Calculations on the antipolar Pbca phase of ZrO2 with Al and V substituted on 6.25% and 6.25% of the cation sites, respectively (unstressed, disorder represented by a single Zr28Al2V2O64 quasirandom cell) with LDA (remark: not checked against measurements) yield a computed E_gap (counting any defect levels) of 1.74 eV. With PW6B95-D3(BJ)//ωB97X-D3(BJ), we obtain for the reactant complex of the gas-phase protolysis Ta(CH3)3Cl2 + N2H4 → Ta(NH2NH)(CH3)3Cl + HCl (singlet) (remark: not checked against measurements) a H − H(separated reactants) at 298 K of -58.7 kJ/mol. With optB88-vdW//rev-vdW-DF2, we obtain for cyclo[CH2CH2CH2CH2CH2CH2](ads) on Ti5Si3(0001), Si/Ti-terminated (remark: the same calculation in rev-vdW-DF2 missed its lab check on binding energies; the program warned about an electronic state) an adsorption free energy in the harmonic approximation at 200 °C and 10 Pa of 0.33 eV, an adsorption free energy in the harmonic approximation at 300 °C and 10 Pa of 0.56 eV and an adsorption free energy in the harmonic approximation at 400 °C and 10 Pa of 0.78 eV. With DD-r2SCAN, we obtain for a complex of a vacancy on the N sublattice and a H interstitial defect in β-Si3N4 in P6_3/m, #176 (N site surrounded by 3 Si atoms averaging 1.74 Å away, m_tot(q = -2) = 0 μB, m_tot(q = -3) = 1 μB) (remark: such barriers missed their lab check, and real ones can be far lower) a height of the crossing point above the initial-state minimum in the configuration coordinate diagram, electron capture at q = -2 of 0.03 eV and a nonradiative electron capture barrier in the Marcus approximation, charge state -2 before capture of 0.03 eV. With r2SCAN ΔSCF on r2SCAN+rVV10 geometries, we obtain for an O atom (in HO3; bonded to H and O) of reacted O3 (turned into HO3 (with H from the slab, on Ge)) on Ge(100)-(2×1), with one H on each dimer atom (coverage 0.78 per nm²) (remark: other products may be lower; less sure, as electrons probably drifted into a level that the hole pulls down) an O 1s BE (vs. E_vac of the adsorbate-free surface, one-point calibration to experiment) of 537.65 eV. Calculations on Sb-doped ZnTe (F-43m, 2.8×10²⁰ cm⁻³, 1.56% of Te sites substituted) (neutral dopants in a periodic supercell, lattice constants fixed at the undoped r2SCAN+rVV10 values, without SOC) with r2SCAN (remark: the same calculation in HSE06 missed its lab check) yield an increase in the optical absorption threshold energy of 0.104 eV. Calculations on substitutional P on the Co site at the Σ3 (112)[1-10] symmetric tilt grain boundary in CoSi2 (fluorite structure) (one impurity atom per 1.04 nm²) with r2SCAN (remark: not checked against measurements) yield a lowest segregation energy, referenced to a substitutional site in bulk CoSi2 (negative values favour segregation) of -0.52 eV. With r2SCAN on r2SCAN+rVV10 geometries, we obtain for the reaction Si-O + NH3 → Si-NH2 + H-O of one molecule with one Si-O bond in densified amorphous SiO2 (lowest found in a search over such bonds) (remark: barely checked against measurements; the glass is a bond-switching model; probably about 0.2 eV too low, to judge by coupled cluster on molecules) an energy of the transition state with respect to the separated reactants (free molecule and glass) of 0.51 eV. With HSE06 on r2SCAN geometries, we obtain for a Zn atom (bonded to 4 O at 1.93 to 2.02 Å) (the lower in coupling of 2 such) in amorphous oxide with a metal composition of In:Ga:Zn = 1:3:6 (quenched sample no. 5, free of defects) (remark: such values missed their lab check; a learned potential made the glass; the sign means little, as η is near 1) a C_Q (e²qQ/h) of ⁶⁷Zn of -10.2 MHz. Calculations on wurtzite-structure ZnO with 8.33% of its cation sites occupied by Ca (Zn44Ca4O48 SQS (one configuration), (0001) film strained biaxially by +1%, homogeneous +P to -P or reverse switching through the layered hexagonal structure) with r2SCAN+rVV10 yield a mean displacement of the anion sublattice relative to the cation sublattice of 1.133 Å and an average dynamical charge per anion along the switching path of -2.03 e. Calculations on a C atom (in C2H6Ga; bonded to 3 H and Ga; one of 2 alike) of the adsorbed product of the step N-H* + GaMe3 → N-GaMe2* + CH4 on GaN(10-10), with one NH2 on each top Ga and one H on each top N (coverage 1.01 per nm²) with PBEsol ΔSCF on r2SCAN+rVV10 geometries (remark: its lab check passed, but had no case like this; the product may have lower forms) yield a C 1s BE (vs. E_vac of the adsorbate-free surface, one-point calibration to experiment) of 288.00 eV. Calculations on an O atom (bonded to 1 In and 3 Zn; 2.87 Å from the defect) at interstitial H (charge -1; as H on metal; nearest metals Zn at 1.6 Å, Zn at 1.9 Å, In at 2.2 Å, Zn at 3.0 Å and Zn at 3.1 Å) in a-In-Zn-O (cation ratio In:Zn = 1:3) with HSE06 on r2SCAN geometries (remark: such values missed their lab check; a learned potential made the glass; usually not the lowest form at this charge) yield a C_Q (e²qQ/h) of ¹⁷O of 1.19 MHz. With r2SCAN+rVV10//rev-vdW-DF2, we obtain for the reaction chd* → cyclo[CH2CHCHCHCHCH]* + H* on Ru(0001) precovered with 1.3 hfac per nm² (1.59 nm² cell, chd: 1,3-cyclohexadiene, hfac: hexafluoroacetylacetonate) (remark: the same calculation in rev-vdW-DF2 missed its lab check on clean surfaces' barriers) an activation barrier relative to the adsorbed reactant of 0.06 eV. With r2SCAN, we obtain for Tl-doped InP (F-43m, 3.1×10²⁰ cm⁻³, 1.56% of In sites substituted) (neutral dopants in a periodic supercell, lattice constants fixed at the undoped r2SCAN+rVV10 values, without SOC) (remark: not checked against measurements) a v_doped/v_undoped (conduction band velocity, supercell folding corrected, at the filling level for one electron per dopant) of 0.97, a conduction-band spectral weight after unfolding, at the energy one electron per impurity atom would reach of 98 %, a Tl character of the CB (at EF for 1 e⁻ per dopant) of 6.4 % and a projection of the pristine host conduction band onto the atom the dopant replaces, at the Fermi energy assuming one electron per dopant of 0.9 %. With TASK on r2SCAN+rVV10 geometries, we obtain for HfS2 (P-3m1) with Re on 4.17% of the Hf sites (6.2×10²⁰ cm⁻³) (bulk layered crystal, periodic array of neutral dopants, at the undoped r2SCAN+rVV10 lattice, no spin-orbit coupling) (remark: not checked against measurements) a Re contribution to the conduction band minimum of 16 % and a CB edge exchange splitting (minority spin minus majority spin) of -0.186 eV. With r2SCAN, we obtain for an O atom (bonded to 2 Ga and 1 Zn; 3.09 Å from the defect) at an O vacancy (charge 0; the missing O was bonded to 3 Ga; nearest metals Ga at 1.5 Å, Ga at 1.9 Å, Ga at 2.1 Å, Zn at 3.2 Å and Zn at 3.6 Å) in a-Ga-Zn-O (cation ratio Ga:Zn = 1:1) (remark: such values missed their lab check; a learned potential made the glass; includes a lasting rearrangement of the glass) a C_Q (e²qQ/h) of ¹⁷O of 5.68 MHz and a η (EFG) of 0.81. Calculations on the aqueous cleavage of the Si-H bond of SiF3-H by OH⁻ with N(CH3)4⁺ (3 further explicit waters, etchant at 1 mol/L, its parts already together, associative path) with ωB97M-V/C-PCM//B3LYP-D4 (remark: this method missed its lab check; in ωB97M-V/SMD it lies below a neighboring minimum, so is no barrier from that side) yield a Gibbs energy at 25 °C of the second transition state, where the silicon–oxygen bond forms, referenced to infinitely separated reactants of -57.7 kJ/mol. With LDA, we obtain for Be-alloyed rock-salt MgO containing 6 Be in place of Mg per 16 formula units (lowest-energy config. found, stress = 0, SG P1, pseudocubic a ≤ b ≤ c, single domain, 0 K, const. strain) (remark: the same calculation in r2SCAN+rVV10 missed its lab check; the rock-salt cell is probably only metastable; the rock-salt cell is far from its ideal form; r2SCAN+rVV10 misses the rise in permittivity seen in real (Be,Mg)O films) a largest eigenvalue of the static dielectric tensor of 20.8. Calculations on HF-induced indium–oxygen bond cleavage in [In(OH)3–OSi(OH)3]⁻ (a molecular model of indium silicate) in aqueous medium (3 additional explicit water molecules, 1 M etchant, pathway in which the metal first binds the incoming group) with ωB97M-V/SMD//B3LYP-D4 (remark: this method missed its lab check; includes the metal's uptake of water; the metal may hold too few waters; forms with a further bridge, which can be much lower, were left out) yield a relative Gibbs energy of TS1 (In-F formation, 25 °C, separated reactants taken as zero) of -16.2 kJ/mol, a TS2 free energy vs. free reactants (2 H transfers, 25 °C) of -7.7 kJ/mol and a G_rel of the 3rd TS (In-O bond-breaking step, T = 25 °C, zero at isolated reactants) of -13.2 kJ/mol. With rev-vdW-DF2, we obtain for the reaction AlH(CH3)2* → AlH(CH3)* + CH3* on Al-terminated RuAl(100) precovered with 2.5 (EtCp) per nm² (simulation cell of 1.61 nm² in the surface plane) (remark: the barrier may be too high, as the path starts above the reactants' lowest state; the layer rearranges into a higher form than its reference, and a lower one may exist; the search may have missed a lower arrangement of the layer; the barrier may be too low, as DFT didn't follow the whole path) a breaking Al-C bond distance at the TS of 3.45 Å, an imaginary frequency of the transition state (magnitude, rigid slab) of 123 cm-1, a net charge on the adsorbate at the saddle point (Bader partitioning) of -0.53 e and a ΔZPE‡ (forward) of -0.05 eV. Calculations on Si(SiH3)3-Br + HF2⁻ (Si-Br cleavage in water, cluster model of halogen-etched Si) (1 M etchant, 2 more waters treated explicitly, associative channel) with ωB97M-V/C-PCM//B3LYP-D4 (remark: this method missed its lab check; no saddle was found, so a constrained structure stands in for it) yield a relative Gibbs energy of TS1 (Si-F formation, 25 °C, separated reactants taken as zero) of 33.7 kJ/mol and a Gibbs free energy of TS2 (Si–Br bond cleavage) relative to the separated reactants at 25 °C of -28.5 kJ/mol. Calculations on a Tc atom occupying an Al lattice site in sapphire (Al2O3) (overall spin moment 2 μB when the defect charge is +2, 3 μB when it is +1) with r2SCAN (remark: such barriers missed their lab check, and real ones can be far lower) yield an Eb,p (classical, CC diagram, q = +1 before capture) of 0.05 eV and a hole capture barrier from Marcus theory (initial charge state +1) of 0.06 eV. Calculations on grain boundary diffusion of Ti along the Σ5 (210)[001] symmetric tilt grain boundary in fcc Al with r2SCAN (remark: this method missed its lab check; may depend on the cell's width) yield a [001] diffusion activation energy, migration plus any defect formation of 1.52 eV, a [1-20] diffusion activation energy, migration plus any defect formation of 1.70 eV, a change in diffusion activation energy from bulk to boundary (direction of lowest activation energy) of -0.80 eV and an activation energy in the easiest direction minus the bulk value, plus the segregation energy of -0.99 eV. Calculations on a complex of an Al atom occupying a B lattice site and a C atom occupying a B lattice site in h-BN in P6_3/mmc, #194 (at the measured lattice, charge 0, spin 1/2, about C1 symmetry, nucleus: B with 3 N at 1.45 Å, 2.48 Å from the atom with the most spin) with HSE06 (remark: in a test radical the isotropic part was over 25% off the all-electron value) yield a ¹¹B Fermi contact term A_iso of 1.79 MHz and an axial part b of the boron-11 hyperfine tensor (where A∥ = a + 2b) of 1.55 MHz. With rev-vdW-DF2, we obtain for an isolated Al adatom on the bare InAs(110) surface (remark: the same calculation in r2SCAN+rVV10 missed its lab check on metal adatoms; the adatom is metastable, as it's lower once it enters or rearranges the surface) an adatom binding energy relative to the free atom (negative = bound) of -2.271 eV. With rev-vdW-DF2//r2SCAN+rVV10, we obtain for the etch step *OH + *OH → *O + H2O(g) (H2O forming from OH and a neighbouring OH; once the site has reacted with 2 HCl) on clean (010) face of beta-Ga2O3 (periodic slab with a lateral area of 1.37 nm²) (remark: not checked against measurements; includes a rearrangement after desorption; the surface is metastable, as it has a lower form) a desorption energy of the gas-phase product of 1.29 eV. With r2SCAN+rVV10, we obtain for Ba/W co-substituted Pca2₁ ZrO2 (Ba on 3.12% of cation sites, W on 3.12% of cation sites) (stress-free, one Zr30BaWO64 SQS, monodomain, 1 = long axis, 3 = polarization direction with fluorite as the nonpolar reference) (remark: not checked against measurements) an elastic modulus C11 of 308 GPa, an elastic modulus C22 of 360 GPa, an elastic modulus C33 of 334 GPa, an elastic modulus C23 of 123 GPa, an elastic modulus C13 of 86 GPa and an elastic modulus C12 of 124 GPa. Calculations on randomly placed Ta atoms on W sites in WC in P-6m2 (2.9 per 100 lattice sites, or 6% of the W sites) with PBEsol yield a typical Ta–Ta nearest-neighbor distance of 5.18 Å, a typical shortest Ta–W distance for each Ta atom of 2.83 Å, a typical shortest Ta–C distance for each Ta atom of 2.21 Å, a typical W–W nearest-neighbor distance of 2.83 Å, a typical shortest W–C distance for each W atom of 2.17 Å and a typical C–C nearest-neighbor distance of 2.81 Å. Calculations on the reaction C2H5* + H* → C2H6(g) (recombinative desorption) at two top atoms that face each other across a trough (Ga-C2H5 and Sb-H) on otherwise clean GaSb(110) (1.58 nm² cell) with transition-state theory on ωB97M-V//r2SCAN+rVV10 (remark: r2SCAN+rVV10 missed its lab check on barriers) yield a log10[k(400 °C)/s⁻¹] of 2.7, a log10[k(550 °C)/s⁻¹] of 4.5 and a log10[k(700 °C)/s⁻¹] of 5.8. With HSE06, we obtain for vanadium (V, which isn't a vacancy) on B's site in cubic BAs in F-43m (net spin 2 μB at charge 0 and 3 μB at charge -1, in a metastable form at charge -1) (remark: such energies were too low in their lab check) an E_abs for electron photoemission to the conduction band from q = -1 (vertical) of 0.46 eV and a vertical emission energy for radiative hole capture at charge state -1 of 1.36 eV. Calculations on the gas-phase dissociation Mn(iPr-amd)2⁺ → Mn(iPr-amd)⁺ + iPr-amd (iPr-amd: N,N'-diisopropylacetamidinato) with ωB97M-V//ωB97X-D3(BJ) (remark: not checked against measurements) yield a ΔE_diss(0 K) of 3.78 eV. With PBEsol on HSE06 geometries, we obtain for a complex of an Al atom occupying a Si lattice site and a Si antisite on the C site in 4H-SiC (4H polytype, charge 0, spin 1/2, on the quasi-cubic site of C and the quasi-cubic site of Si, about C3v symmetry, nucleus: C with 4 Si at 1.92 to 1.93 Å, 4.9 Å from the atom with the most spin) an A_iso(¹³C) of 14.7 MHz, an axial component b of the carbon-13 hyperfine tensor (A∥ = a + 2b) of 0.16 MHz and an atomic spin population (Voronoi partitioning) of 0.002 electrons.